At the G0W0 with spin-orbit coupling level, CsCdAs (P4/nmm) shows a calculated bandgap energy of 0.88 eV.
According to DFT-r2SCAN, Mg2Zr5O12 (P-1) has a volume of 11.6 Å³ per atom.